First-principles data

ordered Cd0.25Zn0.75S0.25Te0.75 [Pm], biaxially strained by +2% in the (001) plane, cell otherwise fixed
functional: PET-OMat-S (machine-learned potential)
ΔE vs. the undeformed cell: 6.849 meV/atom
mean in-plane stress σ_∥ (positive = tensile): 1.826 GPa

ordered W0.25Mo0.75Se2 [P-6m2], +1.5% biaxial strain parallel to (0001)
functional: DFT (LDA)
ΔE vs. the undeformed cell: 5.951 meV/atom
mean in-plane stress σ_∥ (positive = tensile): 3.392 GPa

Co3Pd [P-3m1], +3% [0001] uniaxial strain, lateral dimensions fixed
functional: MEAM (force field)
ΔE vs. the undeformed cell: 11.72 meV/atom
uniaxial stress (+ tensile, − compressive): 9.869 GPa

MnCoPtNi [Pmmm], -1.5% biaxial strain parallel to (100)
functional: MACE-MPA-0 (machine-learned potential)
ΔE vs. the undeformed cell: 5.693 meV/atom
mean in-plane stress σ_∥ (positive = tensile): -4.945 GPa

ordered Mg0.5Zn0.5SnO3 [R3], biaxially strained by +3% in the (11-20) plane, cell otherwise fixed
functional: SevenNet-0 (machine-learned potential)
ΔE vs. the undeformed cell: 19.25 meV/atom
mean in-plane stress σ_∥ (positive = tensile): 7.985 GPa

CsKNO8I [I-4m2], +2.4% uniaxial deformation along [110]
functional: PET-MAD-S 1.6 (machine-learned potential)
ΔE vs. the undeformed cell: 0.623 meV/atom
uniaxial stress (+ tensile, − compressive): 0.387 GPa

Ba2PCl [R-3m], +1.6% uniaxial strain along [11-20]
functional: revPBE+D3(BJ)
ΔE vs. the undeformed cell: 1.166 meV/atom
uniaxial stress (+ tensile, − compressive): 0.668 GPa

Sn3S2Se4, sheet, -0.8% biaxial strain in its plane
functional: PET-MAD-S 1.6+D3(BJ) (machine-learned potential)
ΔE vs. the undeformed cell: 1.512 meV/atom
mean in-plane stress (σ_xx + σ_yy)/2 (negative in compression): -0.750 N/m

GdErV2O8 [I-4m2], +3.6% [110]/[001] shear strain
functional: DFT-PBE
remark: doubtful: the cells may be in different spin or electronic states, so their differences needn't come from the stated change
ΔE vs. the undeformed cell: -31.67 meV/atom

ordered In0.6Al0.4As [Cm], +3% biaxial strain parallel to (100)
functional: DFT-PBE
ΔE vs. the undeformed cell: 15.74 meV/atom
mean in-plane stress σ_∥ (positive = tensile): 3.005 GPa

LuGaO3 [P63/mmc], +0.5% biaxial strain parallel to (0001)
functional: DFT-PBE
ΔE vs. the undeformed cell: 0.377 meV/atom
mean in-plane stress σ_∥ (positive = tensile): 1.136 GPa

orthorhombic tridymite (SiO2) [C2221], -2% biaxial strain in the (001) plane
functional: Tersoff (force field)
ΔE vs. the undeformed cell: 5.506 meV/atom
mean in-plane stress σ_∥ (positive = tensile): -2.792 GPa

Ga2TeSe [P-6m2], +2.4% biaxial strain in the (0001) plane
functional: PET-OMat-S+D3(BJ) (machine-learned potential)
ΔE vs. the undeformed cell: 8.427 meV/atom
mean in-plane stress σ_∥ (positive = tensile): 2.023 GPa

cubic strontium tin oxide, +2% [111] uniaxial strain, lateral dimensions fixed
functional: rigid-ion Morse (force field)
ΔE vs. the undeformed cell: 4.457 meV/atom
uniaxial stress (+ tensile, − compressive): 5.214 GPa

In2S2Se [Cc], -4.5% biaxial strain in the (001) plane
functional: DFT-PBEsol
ΔE vs. the undeformed cell: 43.58 meV/atom
mean in-plane stress σ_∥ (positive = tensile): -6.755 GPa

Ca2H3PO6 [P-62m], +2.4% uniaxial deformation along [0001]
functional: DFT-PBEsol
ΔE vs. the undeformed cell: 1.557 meV/atom
uniaxial stress (+ tensile, − compressive): 2.359 GPa

ZrMoS4 [P-6m2], +0.75% uniaxial strain along [11-20]
functional: PBE+D3(BJ)
ΔE vs. the undeformed cell: 0.376 meV/atom
uniaxial stress (+ tensile, − compressive): 0.961 GPa

Ni3Sn2Bi2 [Cm], -2% biaxial strain parallel to (010)
functional: DFT (LDA)
ΔE vs. the undeformed cell: 7.378 meV/atom
mean in-plane stress σ_∥ (positive = tensile): -3.403 GPa

CdZn6Se3Te4 [R3m], +2% biaxial strain parallel to (0001)
functional: Stillinger-Weber (force field)
ΔE vs. the undeformed cell: 7.282 meV/atom
mean in-plane stress σ_∥ (positive = tensile): 2.102 GPa

Sc4AlGaN6 [P4/nmm], +1.5% biaxial strain parallel to (100)
functional: DFT-PBEsol
ΔE vs. the undeformed cell: 6.919 meV/atom
mean in-plane stress σ_∥ (positive = tensile): 7.058 GPa

laurite (ruthenium(IV) sulfide), biaxially strained by +1.5% in the (001) plane, cell otherwise fixed
functional: DFT-PBEsol
ΔE vs. the undeformed cell: 10.03 meV/atom
mean in-plane stress σ_∥ (positive = tensile): 7.180 GPa

ordered Ge0.2Si0.8 [R3m], +2% [0001] uniaxial strain, lateral dimensions fixed
functional: DFT-PBE
ΔE vs. the undeformed cell: 4.489 meV/atom
uniaxial stress (+ tensile, − compressive): 3.434 GPa

zirconium disulphide (ZrS2), ultrathin sheet, ε_biax = -1% in plane
functional: GFN1-xTB (tight binding)
ΔE vs. the undeformed cell: 1.710 meV/atom
mean in-plane stress (σ_xx + σ_yy)/2 (negative in compression): -0.676 N/m

zinc monoxide (ZnO), -3% biaxial strain parallel to (11-20)
functional: PET-OMAD-S (machine-learned potential)
ΔE vs. the undeformed cell: 11.14 meV/atom
mean in-plane stress σ_∥ (positive = tensile): -4.807 GPa

ordered K0.5Rb1.5NiO2 [Amm2], +2.4% biaxial strain parallel to (001)
functional: WC
remark: doubtful: it includes the strain energy of another functional's geometry
ΔE vs. the undeformed cell: 14.23 meV/atom

ordered Ga0.75Al0.25As0.5Sb0.5 [R3m], +1.5% biaxial strain parallel to (0001)
functional: MACE-MPA-0 (machine-learned potential)
ΔE vs. the undeformed cell: 4.060 meV/atom
mean in-plane stress σ_∥ (positive = tensile): 1.575 GPa

HgZn3S4 [P3m1], +1% biaxial strain in the (10-10) plane
functional: MACE-MPA-0 (machine-learned potential)
ΔE vs. the undeformed cell: 1.450 meV/atom
mean in-plane stress σ_∥ (positive = tensile): 1.059 GPa

K2PdC2 [P-3m1], +2.4% uniaxial deformation along [0001]
functional: PET-MAD-S 1.6 (machine-learned potential)
ΔE vs. the undeformed cell: 9.472 meV/atom
uniaxial stress (+ tensile, − compressive): 5.285 GPa

cubic perovskite potassium trifluoromanganate, +1% biaxial strain parallel to (001)
functional: PET-OMat-S (machine-learned potential)
ΔE vs. the undeformed cell: 1.155 meV/atom
mean in-plane stress σ_∥ (positive = tensile): 1.167 GPa

hexagonal diamond (carbon), -1% biaxial strain parallel to (0001)
functional: LCBOP (force field)
ΔE vs. the undeformed cell: 4.628 meV/atom
mean in-plane stress σ_∥ (positive = tensile): -13.53 GPa

HfSnSSe3 [P3m1], +2% biaxial strain parallel to (0001)
functional: MACE-MPA-0+D3(BJ) (machine-learned potential)
ΔE vs. the undeformed cell: 7.647 meV/atom
mean in-plane stress σ_∥ (positive = tensile): 2.382 GPa

HfZrO4 [P-4m2], +3.6% uniaxial strain along [001]
functional: PET-MAD-S 1.6 (machine-learned potential)
ΔE vs. the undeformed cell: 11.99 meV/atom
uniaxial stress (+ tensile, − compressive): 8.908 GPa